Calculated properties

- transition structure of aqueous Ge-Se bond scission by water in the GeH₂(OH)-SeGeH₃ cluster representing GeSe, 3 further explicit waters, in pure water, direct path with no adduct; at this point: Ge-O forms, Ge-Se breaks and H transfer: B3LYP-D4/C-PCM Ge-Se distance (bond to the leaving group) 2.956 Å, magnitude of the imaginary frequency 44 cm-1, Ge-O distance (forming bond) 1.899 Å, angle between the forming bond and the bond to the leaving group 175 degrees